Crystal & Symmetry & Method & Remark & Alloy formation enthalpy from the I4/mmm parent compounds CoNi2 and PdNi2 [meV per atom] \\
\hline
monoclinic CoNi4Pd & No. 10 & rMS-RPBEl & doubtful: it includes the strain energy of another functional's geometry & 20.11 \\